Simulation summary

Na4BaTe2 in Pm, No. 6, wavelength: 1550, thickness: 10
functional: r2SCAN+rVV10
ΔR between polarizations at 1550 nm: 55 points